C10H12CdN4O4 [P-1] by HSE06 -> calculated direct gap E_g^dir 4.93 eV, calculated band gap with SOC 4.93 eV
C₁₄H₁₄O₄ [P1̄] by r2SCAN + SOC -> hole-band spin splitting 0.00 meV, k-linear spin-splitting coefficient of the valence band 0.00 eV Å, conduction-band spin splitting 0.00 meV, coefficient α of the linear-in-k spin splitting in the conduction band 0.00 eV Å
Zr2O [P-31m] by r2SCAN -> V_zz at the Zr nucleus 2.29 ×10²¹ V/m², EFG asymmetry parameter η at the Zr site 0.20, magnitude of the Zr quadrupole coupling constant 9.74 MHz, highest Zr NQR frequency 2.90 MHz
SrEuF₄ [P4/mmm] by r2SCAN -> nearest-neighbour bond length d(Eu–F) 2.51 angstrom, nearest-neighbour bond length d(Sr–F) 2.51 angstrom
Y₆AlS₄ [Cmcm] by r2SCAN -> ΔH_f -1.8 eV per atom
K₃EuV₂O₈ [P2₁/m] by r2SCAN -> number of 3d electrons per vanadium atom in filled states 3.0, occupied V 3d band center relative to the valence band maximum -3.00 eV, number of 2p electrons per oxygen atom in filled states 4.9, occupied O 2p band center relative to the valence band maximum -1.92 eV
ScPt₉Ga₂ [P4/mmm] by r2SCAN -> interband imaginary permittivity ε″ at 3 eV 17, interband imaginary permittivity ε″ at 5 eV 8.8
PdPt3Sb2 [C2/m] by r2SCAN -> worst-axis resistivity scaling figure of merit ρ_0 × λ 35.7 ×10⁻¹⁶ Ω m²